CH3GeNO (Pnma, no. 62), at 6 GPa; r2SCAN+D3(BJ) (remark: doubtful); hole mass (harmonic mean over directions) 1.819 m_e
Sb6S4Se2Te3 (Cm, no. 8); r2SCAN+D3(BJ) (remark: doubtful: it includes the strain energy of another functional's geometry); formation energy -0.24 eV/atom
Tl2GeI4 (I4/mmm, no. 139); r2SCAN; mean electron effective mass 0.12 m_e
iodine(III) chloride (ICl3) (P-1, no. 2), at 1 GPa; rev-vdW-DF2; hole mass (harmonic mean over directions) 2.062 m_e
Ga2TeSe2 (P1, no. 1); PBEsol; mean electron effective mass 0.13 m_e
CoPt (P-3m1), on the lattice of CoNi; r2SCAN; mean distance to the nearest neighbour 2.347 Å; mean distance from the Pt site to its 12 nearest neighbours 2.527 Å
Pd5Cu4 (I4/mmm, no. 139), -2% biaxial strain in the (100) plane; r2SCAN+SOC; density of states within about 0.2 eV of the Fermi level 0.695 states/eV per atom
ScSiIO6 (P312, no. 149); PBEsol (remark: doubtful: two programs disagree under PBEsol); formation energy -1.74 eV/atom